Computed values

## SiTeS (No. 14)
G0W0 with spin-orbit coupling results
computed electronic band gap: 2.81 eV

## SiTe2 (No. 88)
HSE results
computed electronic band gap: 1.89 eV

## Be3Zn4H4Te5 (No. 1)
G0W0 with spin-orbit coupling results
computed electronic band gap: 2.96 eV

## Ga4In2S9 (No. 36)
r²SCAN+rVV10 results
computed electronic band gap: 2.18 eV

## Sn8Sr8HF31 (No. 1)
HSE results
computed electronic band gap: 4.53 eV

## SbB4As3O16 (P-4)
an optimally tuned hybrid with spin-orbit coupling results
computed electronic band gap: 7.27 eV

## Pd3Bi2S2 (I213)
HSE results
computed electronic band gap: 0.00 eV

## Ac3LaO4Te2 (No. 12)
HSE results
computed electronic band gap: 2.91 eV

## Sc4Ni5Mg10O21 (No. 12)
HSE results
computed electronic band gap: 4.98 eV

## ZrCuNS (No. 166)
HSE results
computed electronic band gap: 0.49 eV

## CrInO3 (No. 148)
r²SCAN results
computed electronic band gap: 2.17 eV

## AlCaBO4 (No. 62)
HSE results
computed electronic band gap: 6.86 eV

## WMo2Te6 (Cmcm)
HSE results
computed electronic band gap: 1.13 eV

## AlInSi2Se4S2 (No. 140)
HSE06 with spin-orbit coupling results
computed electronic band gap: 1.74 eV

## Al2ZnAs2Te (No. 36)
r²SCAN results
computed electronic band gap: 2.02 eV

## Al2GaFeMn2 (No. 12)
r²SCAN results
computed electronic band gap: 0.00 eV

## GaZnBr3 (No. 14)
DD-r²SCANH with spin-orbit coupling results
computed electronic band gap: 5.10 eV

## PbIr (No. 194)
r²SCAN results
computed electronic band gap: 0.00 eV

## Ba8O9 (No. 139)
HSE results
computed electronic band gap: 3.54 eV

## Au3Mg4Rb3Sb2O12 (No. 12)
HSE results
computed electronic band gap: 2.01 eV

## Ni4Ga3Te (R3m)
r²SCAN results
computed electronic band gap: 0.00 eV

## Ir4Sn2Ni3Te6 (No. 164)
r²SCAN+rVV10 results
computed electronic band gap: 0.00 eV

## Hg3Bi2OF10 (No. 1)
G0W0 with spin-orbit coupling results
computed electronic band gap: 4.89 eV

## HfW2O8 (P-31c)
HSE results
computed electronic band gap: 5.05 eV

## Ga3MgGeN5 (No. 36)
DD-RSH-CAM with spin-orbit coupling results
computed electronic band gap: 3.29 eV

## Zr3Ru12AlC4 (P4/mmm)
HSE results
computed electronic band gap: 0.00 eV

## W2IrRhY2O12 (No. 7)
r²SCAN results
computed electronic band gap: 1.07 eV

## AlGdLi2O4 (No. 121)
HSE results
computed electronic band gap: 6.75 eV

## ordered In0.5Ga0.5S (No. 31)
HSE results
computed electronic band gap: 2.82 eV

## PtSiS (Pca21)
HSE results
computed electronic band gap: 1.84 eV

## Pt3Th3Sb4 (No. 220)
r²SCAN results
computed electronic band gap: 1.05 eV

## W9S17 (No. 12)
HSE results
computed electronic band gap: 1.19 eV